nitrided SiO2 on Si0.75Ge0.25(110) strained to Si, O atom (bonded to 2 Si at 1.61 to 1.66 Å with an angle of 145°; 3.4 Å from the defect's centre; 0.5 Å into the amorphous SiO2 from the interface) at a Si dangling bond (backed by two Si and one Ge) (charge 0; spin moment 1 μB; 1.0 Å into the Si0.75Ge0.25 from the interface) in a stack by PBEsol ΔSCF on HSE06 geometries (remark: atoms' shifts narrowly missed their lab check; one small model of the interface) => initial-state part of the defect-induced O 1s BE shift (same atom, with vs. without the defect) 0.01 eV, contribution of final-state screening to the oxygen 1s XPS shift compared with the same atom without the defect -0.03 eV
m-HfO2, complex of In incorporated on the Hf sublattice and Nb incorporated on the Hf sublattice, charge -1, spin 1/2, about C1 symmetry, nucleus: Hf with 7 O at 2.04 to 2.24 Å, 4.05 Å from the atom with the most spin by HSE06 (remark: hardly checked against measurements for such a metal; the isotropic part lacks core polarization) => principal component of A(¹⁷⁷Hf) with the smallest absolute value 4.24 MHz, ¹⁷⁷Hf A-tensor eigenvalue of intermediate magnitude 4.35 MHz, ¹⁷⁷Hf A-tensor eigenvalue of largest magnitude 5.77 MHz
α-cristobalite SiO2(101) with 4.9 single Si-OH groups per nm², reaction O-Cu(dmap)* + HCOOH → O-Cu(O2CH)* + Hdmap (co-reactant's ligand exchange; following O-H* + Cu(dmap)2 → O-Cu(dmap)* + Hdmap; the grafted Cu is bonded to one O and one OH of the surface; dmap = 1-dimethylamino-2-propoxo), periodic surface cell, 1.63 nm² by ωB97M-V//r2SCAN+rVV10 (remark: r2SCAN+rVV10 missed its lab check on barriers; a barrierless path may exist; the reference surface relaxed to a lower form) => Ea (relative to the adsorbed state) 0.10 eV, ETS relative to separated reactants -0.73 eV
amorphous In-Ga-O with In:Ga = 1:2, In atom (neighbours O at 2.08, 2.16, 2.20 and 2.44 Å; nearest metal Ga at 3.06 Å; 2.11 Å from the defect) with the most spin in its sphere at an O vacancy holding one H (charge 0; as H on metal; the missing O was bonded to 1 In and 2 Ga; nearest metals Ga at 1.7 Å, In at 2.1 Å, Ga at 2.4 Å, In at 3.0 Å and Ga at 3.6 Å) by LAK on r2SCAN geometries (remark: a learned potential made the glass; it may ionize in a larger cell; this form is never the stable one in HSE06) => s-projected atomic spin population (PAW sphere) 0.199 electrons, p contribution to the atom's net spin in its projector augmented-wave (PAW) sphere 0.083 electrons, d contribution to the atomic spin moment inside the PAW sphere -0.006 electrons
hafnon (HfSiO4), complex of B incorporated on the Si sublattice and P incorporated on the Si sublattice, charge -1, spin 1/2, about C1 symmetry, nucleus: Si with 4 O at 1.62 to 1.63 Å, 5.49 Å from the atom with the most spin by DD-PBE0 on HSE06 geometries (remark: this charge is never the stable one) => local spin population from Voronoi analysis 0.001 electrons
(110) surface of tungsten with a 2×1 superstructure of oxygen in threefold hollows at half-monolayer coverage, N atom (in C2H6N; bonded to 2 C, and to 2 W of the surface) of the adsorbed product of the step Ti(NMe2)4 → Ti(NMe2)3* + NMe2*, adsorbed at an areal density of 0.88/nm² by PBEsol ΔSCF on r2SCAN+rVV10 geometries (remark: not checked against measurements; the product may have lower forms) => N 1s BE shift vs. N bonded to 2 C and Ti in Ti(NMe2)4(g) (adsorbate-free surface WF added) 0.86 eV
Cu (Fm-3m), ordered alloy formed by replacing 1 out of every 16 Cu atoms with Ni, neutral Cu15Ni cell of space group Im-3m, uniaxial tension along [110], other stress components relaxed by PBEsol => true stress at 1% elongation 1.59 GPa, true stress at 2.5% elongation 3.48 GPa, true stress at 5% elongation 5.38 GPa, true stress at 6.2% elongation 5.88 GPa, true stress at 7.5% elongation 6.03 GPa, true stress at 8.8% elongation 5.92 GPa
amorphous Ga-Zn-O with Ga:Zn = 1:5, O atom (neighbours Zn at 1.92 Å (which has 4 O), Zn at 1.95 Å (4 O), Zn at 2.05 Å (3 O), Zn at 2.05 Å (4 O); 3.59 Å from the defect) at an O vacancy holding one H (charge -1; as H on metal; the missing O was bonded to 4 Zn; nearest metals Zn at 1.9 Å, Zn at 2.0 Å, Zn at 2.1 Å, Zn at 2.2 Å and Zn at 3.4 Å) by r2SCAN (remark: such values missed their lab check; a learned potential made the glass; it may ionize in a larger cell; metals trap two of the electrons, and in HSE06 such forms are almost never as stable as charge +1) => nuclear quadrupole coupling constant C_Q of ¹⁷O -2.71 MHz, electric field gradient asymmetry parameter 0.56
atomic Si on Si-precovered Ir(211) (3.7 Si/nm²), cell cross-section 1.09 nm^2 by RPBE//rev-vdW-DF2 (remark: the same calculation in rev-vdW-DF2 missed its lab check on clean surfaces) => formation energy (reference species: SiH4(g), H2(g)) -1.18 eV, weakening of adsorption relative to the clean surface (positive if weaker) 0.89 eV
H-terminated Ge(110) except at the reaction site, reaction GeH3Cl(g) → GeH3* + Cl* (dissociative adsorption) at two bonded surface atoms (bare Ge and bare Ge), periodic surface cell, 1.36 nm² by transition-state theory on RPBE//r2SCAN+rVV10 (remark: r2SCAN+rVV10 missed its lab check on barriers) => base-10 logarithm of the per-site rate (s⁻¹, per free site) of barrier crossing from the gas at 1 Torr and 300 °C -4.6, base-10 logarithm of the per-site rate (s⁻¹, per free site) of barrier crossing from the gas at 1 Torr and 400 °C -3.7, base-10 logarithm of the per-site rate (s⁻¹, per free site) of barrier crossing from the gas at 1 Torr and 500 °C -3.0
Cd-site-doped CdTe (F-43m) with 4.5×10²⁰ Li atoms per cm³ (3.12% of that sublattice), regular array of uncharged dopant atoms, r2SCAN+rVV10-optimized cell of the undoped host, spin-orbit effects omitted by TASK on r2SCAN geometries (remark: the same calculation in HSE06 missed its lab check) => theoretical bandgap shift of the undoped host with the same number of holes and a uniform compensating background 0.016 eV, blue shift of the absorption edge of the undoped host at the same hole concentration in jellium 0.257 eV, optical effective mass of the undoped host with the same number of holes in a jellium background 0.622 m_0, unscreened ħω_p (undoped host, same hole concentration in jellium) 1.00 eV
amorphous In-Ga-O with In:Ga = 1:5, In atom (with a share of the trapped electrons; neighbours O at 2.16, 2.19, 2.48 and 2.56 Å; nearest metal Ga at 2.61 Å; 1.82 Å from the defect) at an O vacancy with one H 3.2 Å away (charge -1; as H on metal; the missing O was bonded to 3 Ga; the metals nearest to the vacant site are Ga at 1.6 Å, In at 1.8 Å, Ga at 2.1 Å, Ga at 3.1 Å and Ga at 3.4 Å) by r2SCAN (remark: such values missed their lab check, which had only other elements; a learned potential made the glass; metals trap two of the electrons, and in HSE06 such forms are almost never as stable as charge +1; the sign means little, as η is near 1) => quadrupole coupling constant C_Q of ¹¹⁵In 296 MHz, electric field gradient asymmetry parameter 0.91
reactant complex of the gas-phase protolysis Ta((CH3)3CN)(N(CH3)2)3 + CH3OH → Ta((CH3)3CN)(N(CH3)2)2(CH3O) + HN(CH3)2, S = 0 by ωB97X-D3(BJ) => H-N bond distance (bond that forms during the reaction) 2.06 Å, H-N Mayer bond order (bond formed by the reaction) 0.03
a-InGaZnO4 surface at a coverage of 6.9 OH/nm², band of the bend of OH bonded to Al and In (mixed with the bend of OH bonded to two Zn; the lower in wavenumber of 2 such; one mode per cell) at the reacting site before the step O-AlCl2* + H2O → O-AlCl(OH)* + HCl (earlier: AlCl3 monomer binds at O-H and loses Cl as HCl), supercell cross-section 1.2 nm² by r2SCAN+rVV10 (remark: such values missed their lab check in r2SCAN+rVV10; one small patch, and a learned potential made the glass) => ν̃_harm 888 cm-1, harmonic frequency with H replaced by D 639 cm-1
the aqueous cleavage of the Ti-N bond of Ti(OOH)(OH)2-NHTi(OH)3 (a cluster model of titanium nitride in peroxide) by HF2⁻, 3 further explicit waters, etchant at 1 mol/L, a path on which the metal first binds the new group by B3LYP-D4/C-PCM (remark: this method missed its lab check; a structure keeps a stray imaginary mode; rough, as its top isn't a saddle; the metal has fewer neighbors than in many solids, so may react far more easily than its film; the metal may hold too few waters; ωB97M-V's barriers on metals are below measured ones; forms with a further bridge, which can be much lower, were left out) => G(top) − G(bottom) at 25 °C for the two points that set the ωB97M-V barrier 8.7 kJ/mol
OSG network (SiCOH) of composition Si30C10O55H30 with a third as many CH3 groups as silicon atoms, reaction Si-CH3 + CH3OH → Si-OCH3 + CH4 of one molecule with one Si-CH3 bond, single site chosen for a low-energy transition state: bond length 1.83 Å, Si under attack with 3 O and 1 C neighbors, departing C with 3 H and 1 Si neighbors and angles to the bond of 108°, 112° and 113° by r2SCAN+rVV10 (remark: barely checked against measurements; the glass is a bond-switching model; probably about 0.2 eV too low, to judge by coupled cluster on molecules) => transition state energy ETS (referenced to the free gas and pristine glass) 1.36 eV, ETS − E(lowest state of the molecule beside the bond) 1.87 eV
zinc-blende InP (F-43m), Al in an interstitial position, q = +2, 1 unpaired spin by PBEsol => shortest Al–P distance around Al (×4) 2.46 Å, harmonic aluminum–phosphorus stretch constant for the 4 closest phosphorus atoms 3.0 eV/Å², shortest Al–In distance around Al (×6) 3.14 Å, harmonic aluminum–indium stretch constant for the 6 closest indium atoms 2.0 eV/Å²
dissociation of adsorbed Mo((CH3)3CN)2Cl2 into Mo((CH3)3CN)2Cl* plus Cl* on molybdenum ((110) facet) preloaded with 14.3 Zn per square nanometre, cell cross-section 1.75 nm^2 by rev-vdW-DF2 (remark: this method missed its lab check on clean surfaces' barriers; an adsorbed state may be short-lived) => activation energy (Ea) relative to the adsorbed reactant state 0.01 eV
SiH3CH3 adsorbed on Si-terminated Mo3Si(110) precovered with 5.9 I per nm², cell cross-section 1.35 nm^2 by RPBE//rev-vdW-DF2 (remark: a rough estimate, and no saddle; the path's top lies elsewhere) => barrier to passage of the molecule through the surface layer, measured from the gas phase 2.36 eV
Al/Rh-terminated RhAl(110) with N in a subsurface interstitial position, least strongly bound atom of the N adlayer (5.3 nm⁻², 4 per cell), lowest-energy site at a depth of up to 2.15 Å, other adatoms remaining on the surface by rev-vdW-DF2 => maximal host-lattice displacement u_max produced jointly by all N atoms in the cell 0.78 Å, total strain energy of the substrate in the simulation cell, arising from all its N atoms 1.74 eV
first transition structure in the reaction where HF cleaves the Si–N bond of SiF3–N(SiH3)2 (a molecular model of silicon nitride) in water, 4 further explicit waters, etchant at 1 mol/L, associative path; at this point: Si-F forms and H transfer by B3LYP-D4/C-PCM => Si–N distance to the leaving group 1.684 Å, absolute value of the imaginary frequency 108 cm-1, length of the forming Si–F bond 2.532 Å, angle between the forming bond and the leaving-group bond 80 degrees
theta-Al2O3 (C2/m), complex of Mg incorporated on the Al sublattice and N incorporated on the O sublattice, charge +1, spin 1/2, on the O site with 3 Al at a mean 1.83 Å and the Al site with 6 O at a mean 1.93 Å, about C1 symmetry, nucleus: N with 1 O at 1.38 Å and 2 Al at 1.91 to 2.10 Å, part of the defect and with the most spin by DD-PBE0 on HSE06 geometries => ¹⁴N Fermi contact hyperfine constant 34.1 MHz, ¹⁴N dipolar HFCC A_dip (A∥ = A_iso + 2A_dip) 38.6 MHz, ¹⁴N NQCC -6.96 MHz, local spin population from Voronoi analysis 0.734 electrons
bixbyite In2O3, complex of Mg incorporated on the In sublattice and Sn incorporated on the In sublattice, lowest-energy configuration for each charge state by HSE06 (remark: not checked against measurements) => relaxation volume ΔV_rel of the 0 charge state -6.5 Å^3, minimum dE_f/dε over defect orientations for biaxial tensile strain in the (001) plane, charge state 0 71 meV/%, (dE_f/dε_∥)_max over orientations, (001) biaxial strain, tension positive, q = 0 72 meV/%, dE_f/dε for uniaxial stress ∥ [110] (ε > 0 in tension, q = 0, min. over orientations) 10 meV/%, dE_f/dε for uniaxial stress ∥ [110] (ε > 0 in tension, q = 0, max. over orientations) 39 meV/%
SiC (F-43m), Si vacancy at the Si core of the 90° Shockley partial, Burgers vector 1/6⟨112⟩, line along ⟨110⟩, glide plane (111), core structure: glide set, with the double-period reconstruction, one defect per 12.3 Å of line by HSE06 on r2SCAN geometries (remark: not checked against measurements; a neighbour fills the vacancy at the core or in the bulk) => equilibrium charge state q at the dislocation core for EF = E_VBM + Eg/2 2 e, ε(+2/+1) − E_VBM,bulk at the core 1.17 eV, ε(+1/0) − E_VBM,bulk at the core 1.63 eV